Calculated properties

* intermetallic Sc$_{3}$Co$_{6}$ZnIn$_{2}$ (C2/m, no. 12): HSE06 volume 14 Å³ per atom
* YScO$_{3}$ (yttrium scandium oxide) (Imma, no. 74), external pressure of 5 GPa: HSE06 calculated smallest direct gap 5.344 eV
* LaCu$_{3}$B (lanthanum copper boride) (Pm$\bar{3}$m, no. 221), constrained to the LaRh$_{3}$B lattice: MGGAC density of states within about 0.2 eV of the Fermi level 0.565 states/eV per atom
* BeZnGe$_{2}$Bi$_{4}$ (I$\bar{4}$, no. 82): SevenNet-l3i5 (machine-learned potential) bulk modulus 39 GPa